Simulation summary

CaHf2WO8 [Cmmm]; r2SCAN shifted to the HSE06 gap; onset of direct absorption at 1 per μm 4.34 eV; calculated onset above band gap 0.43 eV; onset of direct absorption at 10 per μm 4.70 eV; direct absorption at 589 nm 0.00 per μm; efficiency of an ideal solar cell 0.5 μm thick by direct absorption 0.0 %
NiNb₂O₆ [P4₂/mnm, tetragonal]; r2SCAN+U shifted to the HSE06 gap; onset of direct absorption at 1 per μm 3.80 eV; calculated onset above band gap 0.21 eV; onset of direct absorption at 10 per μm 4.20 eV; direct absorption at 589 nm 0.00 per μm; efficiency of an ideal solar cell 0.5 μm thick by direct absorption 0.3 %